{"compound": "Ru(0001), with a quarter layer of O in hcp hollows (2×2) versus amorphous Si3N4 with 4.3 NH2 and 4.3 NH per nm²", "system": "initial uptake of MoF6 with no inhibitor, precursor at 10 Pa", "method": "transition-state theory on r²SCAN+rVV10 (no better than guessing on published processes)", "remark": "this method missed its lab check on sticking probabilities; first steps on ideal surfaces, not a film's selectivity; one patch of a glass that a learned potential made; the slab has a lower form; this approach missed its lab check on selectivity", "log10 of the uptake rate on O-covered Ru over that on Si3N4 (250 °C)": 0.2}